Computed values

| Crystal | Space group | System | Functional | Result | experiment |
|---|---|---|---|---|---|
| MgTaNbO6 | P-42_1m | ε_biax = -3% in the (100) plane | DFT-r2SCAN | harmonic mean of the directional hole effective masses 3.220 m0 | - |
| In2Ga3P4As | Imm2 | - | DFT-PBE | V/N 23.6 Å³/atom | - |
| InAlO3 | R-3c | - | optB86b-vdW | harmonic mean of the directional hole effective masses 1.777 m0 | - |
| wurtzite GaP | P63mc | - | DFT-r2SCAN | Voigt–Reuss–Hill shear modulus 55.30 GPa; E_Hill 137.8 GPa; stiffness matrix element C11 171.0 GPa; stiffness matrix element C12 57.95 GPa; stiffness matrix element C13 38.93 GPa | GaP (F-43m): Young's modulus 140 GPa; GaP (zincblende, F-43m): shear modulus 58 GPa (isotropic polycrystal average) |